Computed values

## Cs$_{3}$RbPd$_{2}$Se$_{4}$ (#5)
r2SCAN meta-GGA results
directionally averaged hole effective mass (harmonic mean): 1.306 m0
highest Γ-point phonon frequency of the simulation cell: 227.1 cm-1

## Ga2AlAs3 (P3m1)
DSH results
calculated E$_{g}$^dir: 1.736 eV

## ReSi (P213)
MS1 results
DOS within ~0.2 eV of E$_{F}$: 0.628 states/eV per atom

## K6OTe2 (Fm-3m)
MACE-MPA-0 (machine-learned potential) results
mean atomic volume: 36 Å3/atom

## In2AlGaN3Sb (Cm), on the lattice of In2AlGaN3As
PET-MAD-S 1.6 (machine-learned potential) results
remark: without LO-TO splitting
ω$_{max}$(Γ): 683 cm-1

## InAl$_{2}$NP$_{2}$ (#44)
DFT (PBEsol) results
shear sound speed (polycrystalline): 3.622 km s⁻¹
θ$_{D}$ from the mean sound velocity: 457.5 K

## In$_{5}$AlP$_{4}$Sb$_{2}$ (#156), uniaxial [1$\bar{1}$00] strain of +1.5%
SevenNet-l3i5 (machine-learned potential) results
strain energy E$_{s}$: 1.220 meV/atom
uniaxial stress σ (positive in tension): 0.921 GPa

## CaPdBi2O6 (R3)
r2SCAN meta-GGA results
mass density: 7.810 g/cm3
average nearest-neighbor distance ⟨d$_{NN}$⟩: 2.095 angstrom
a: 5.800 angstrom
c-axis lattice parameter: 14.46 angstrom
avg. NN distance at the Ca site (6 neighbors): 2.288 angstrom

## Ca$_{3}$Cd$_{2}$ (#71)
HISS results
DOS within ~0.2 eV of E$_{F}$: 0.632 states/eV per atom

## Sn$_{3}$Ge$_{8}$Si (#156)
r2SCAN meta-GGA results
formation energy per atom: 0.1 eV/atom

## MnAlTe (#216)
DFT (PBEsol) results
remark: not the ground state
mean atomic volume: 22 Å3/atom

## Pt3SeS3Te2 (P3m1), +2.4% biaxial strain in the (0001) plane
r2SCAN+D3(BJ) results
DOS within ~0.2 eV of E$_{F}$: 0.382 states/eV per atom
strain energy E$_{s}$: 12.65 meV/atom
mean in-plane stress (negative in compression): 4.155 GPa